Calculated properties

crystal; space group; functional; mean force constant of Ba (r2SCAN) [N/m]
hexagonal Ba5(AsO4)3Cl (barium chloroarsenate); P6_3/m, hexagonal; r2SCAN, harmonic; 96
orthorhombic BaMgSi; Pnma, orthorhombic; r2SCAN, harmonic; 62